{"formula": "Mg2Y2Au2AgZn", "sg": "P-4m2", "xc": "HSEsol", "calculated energy band gap [eV]": 0.00}